Compound	Symmetry	System	Theory	Remark	Result
tetragonal Ta2Si3C4Ge	I-4m2	biaxially strained by -3% in the (110) plane	GGA-PBEsol	-	computed VBM–CBM gap 0.00 eV
tetragonal TaRh2Al	P4/mmm	-	PET-OMAD-S (machine-learned potential)	-	C44 113.5 GPa; Voigt-Reuss-Hill Poisson ratio ν_VRH 0.294; aggregate compressional wave velocity VP 5.402 km s⁻¹; polycrystalline transverse sound velocity 2.920 km s⁻¹; Debye temperature from elastic constants 400.0 K
chalcopyrite AgInS2	-	applied [100]–[001] shear of +3%	CHGNet 0.3.0 (machine-learned potential)	-	wavenumber of the lowest-lying optical phonon at the Brillouin zone centre (negative if imaginary) 30.03 cm-1
trigonal SnCdTe2	P3m1	-	r²SCAN+rVV10	without LO-TO splitting	highest-frequency Γ mode without LO–TO splitting 175 cm-1
monoclinic CdHg4Se3Te2	Cm	-	r²SCAN	-	volume per atom 31.7 A^3/atom
BaSr3O4	Pm-3m	at 4 GPa	PET-MAD-S 1.6 (machine-learned potential)	-	volume per atom 17.5 A^3/atom
Ge6S5Se	P-3m1	-	r²SCAN	without LO-TO splitting	highest-frequency Γ mode without LO–TO splitting 254 cm-1
rutile SnO2	P42/mnm	+3% biaxial strain parallel to (100), zero out-of-plane strain	PET-OMAD-S+D3(BJ) (machine-learned potential)	-	energy relative to the unstrained structure 28.55 meV atom⁻¹; average in-plane normal stress (+ tensile, − compressive) 11.88 GPa